Computed values

1. Ta2V3Si3 in Ibam, (231) surface: r2SCAN specific surface energy 2.60 J/m^2
2. V4GaC3 in P63/mmc, neutral v(Ga): PBEsol ΔM_tot per vacancy 0.00 μ_B
3. AgIn2AsSe2 in I-4m2: HSE06 magnetization M 0.00 μB per atom
4. Hf5NiSn3 in P63/mcm: r2SCAN atomic volume 20.3 Å^3/atom
5. AlB2-type ThAl2: r2SCAN magnetization M 0.00 μB per atom
6. Ba4In6O13 in Iba2, (211) surface: r2SCAN specific surface energy 0.98 J/m^2
7. Ca3ZnO in Pm-3m: r2SCAN+rVV10 shear elastic modulus 33 GPa, modulus of elasticity in tension 81 GPa
8. Rb2MgZnF6 in Fm-3m: HSE06 theoretical band gap 8.25 eV
9. Co2TaTe2 in Pbam: r2SCAN+rVV10 atomic volume 19.6 Å^3/atom
10. Zn8MnTa15N32 in P1: r2SCAN atomic volume 11.8 Å^3/atom
11. Lu5NiPb3 in P-62m: r2SCAN+rVV10 atomic volume 24.5 Å^3/atom
12. ScTaN2 in P4/mmm: r2SCAN theoretical band gap 0.00 eV